The (001) surface of Rb (space group I4/mmm) (21.3 Å thin film) was studied in r2SCAN+SOC, where its calculated energy gap equals 0.0 eV. In the lab, bulk Rb (phase not stated) shows a band gap of 0 eV (a metal, no gap).

Within PET-OMAD-S (machine-learned potential), the (100) surface of Nb₃WMo₆ (space group P2₁/m) (15.0 Å thin film) is found to have a surface energy σ of 3.1 J/m².

The (101) surface of Ta₅W₄Pd (space group P4/mmm) (12.7 Å thin film) was studied in r²SCAN, where its work function equals 3.9 eV.

The (110) surface of AuAlS₂ (space group P2/c) (6.3 Å thin film) was studied in DFT-LDA (remark: doubtful: it includes the strain energy of another functional's geometry), where its surface energy σ equals 1.0 J/m².

Within DFT-LDA, Ge₂SnSiO₈ (space group Imm2) is found to have a CBM effective mass of 0.25 m_0.

TiCrIrZn (space group F-43m) was studied in HSE, where its DOS within ~0.2 eV of EF equals 0.035 states/eV per atom, its spin polarisation of the electronic states near the Fermi level equals 99.84 % and its largest atomic spin magnetic moment equals 3.400 μB.

Cᵢ⁰ in Y₅PdAl₄ (space group P4/mmm) (supercell size: 40 atoms) was studied in r2SCAN-L, where its DOS within ~0.4 eV of EF equals 0.480 states/eV per atom.

Within r²SCAN, a neutral As vacancy in CaYNi2As2 (space group P-3m1) (24-atom cell, from the pure elements) is found to have an E_form of 4.5 eV.